Calculated properties

formula, symmetry, system, theory, remark, result
monoclinic ferrocene (C10H10Fe), -, under 3 GPa pressure, r²SCAN+D3(BJ), -, average volume per atom 7.6 Å³/atom
ZnMg3Ge8O20, Pm, -, DFT (r2SCAN), -, average nearest-neighbor distance at the 8-coordinate Zn site 2.383 Å
ZnAuAs, P4/nmm, -, DFT (r2SCAN), doubtful, average DOS within approximately ±0.4 eV of the Fermi level 0.378 states/eV per atom; ΔE vs. F-43m order 57.01 meV/atom
WTiK2N4, I-4, -, DFT (r2SCAN), -, CBM effective mass 0.75 m0
Ni3Mg3P4, P-43m, -, DFT (r2SCAN), -, average volume per atom 16.1 Å³/atom
Sc3AsS3, P21/m, -, DFT (r2SCAN), without LO-TO splitting, highest phonon wavenumber at q = 0 (without LO–TO splitting) 382 cm⁻¹
Ni2CuIO6, R3, -, BEEF-vdW, -, net spin moment 0.41 Bohr magnetons per atom
TiSeS4, P2/m, -, TASK, -, strong-absorption onset (α = 10 μm⁻¹) 1.289 eV; reflectance R at λ = 589 nm 41.89 %; refractive index n (λ = 589 nm) 2.578; extinction coefficient at 589 nm 2.223; refractive index n (λ = 193 nm) 1.107; extinction coefficient at 193 nm 2.299
C5BCl2MnO5, Fdd2, at 2 GPa, r²SCAN+D3(BJ), -, CBM effective mass 2.02 m0
GaAl5P5As, Pmm2, +4.5% [001]/[010] shear strain, hybrid DFT (HSE06), -, calculated energy gap 1.88 eV
tetragonal pentaerythritol (C5H12O4), -, under 6 GPa pressure, MS-B86bl, -, CBM effective mass 0.79 m0
MnSc2TeO8, Cmmm, FM state, TASK, -, largest local magnetic moment (spin contribution) 3.150 Bohr magnetons; optical transition energy (median) 6.930 eV
CTe2, Cmce, under 3 GPa pressure, vdW-DF-C09, without LO-TO splitting, highest phonon wavenumber at q = 0 (without LO–TO splitting) 917 cm⁻¹
Ba3GeAlSn2, Imm2, "ε_[100] = -3%, uniaxial", DFT (PBEsol), -, average volume per atom 33.0 Å³/atom
Ca3Sc2O6, I4/mmm, -, mBEEF, -, CBM effective mass 1.66 m0
FeC4O4, Ibam, "uniaxial ε_[100] = +2%, ε⊥ = 0", hybrid DFT (HSE06), -, calculated min. direct gap 3.105 eV
AlGa2B2As5, Cm, "(010) biaxial strain, ε∥ = +1%, ε⊥ = 0", DFT (r2SCAN), "doubtful: the k-points may have missed a band edge, or a crossing of bands", CBM effective mass 0.35 m0
CoAgAu5, R3m, spins ferromagnetic, DFT (r2SCAN), -, formation energy 0.06 eV/atom
Sn4AgPd3Ca2, P-4m2, -, DFT (PBEsol), -, formation energy -0.60 eV/atom
SnRhS, P21/c, -, PBEsol+DMFT, -, largest paramagnetic-state d-shell local moment at long times 0.000 Bohr magnetons; max. d-shell μ_inst 1.210 Bohr magnetons
AgH4WNSe4, I-4, on the lattice of AgH4WNS4, rev-vdW-DF2, -, CBM effective mass 2.46 m0
Ti2ZrCa3O9, P-3m1, -, TASK, -, calculated min. direct gap 3.425 eV
C7H6FN3O4S2, P1, "biaxial ε∥ = +2.4%, (001) plane", rVV10, -, average volume per atom 11.4 Å³/atom
SnC2N2Se2, P-1, under 1 GPa pressure, r²SCAN+rVV10, -, calculated min. direct gap 2.353 eV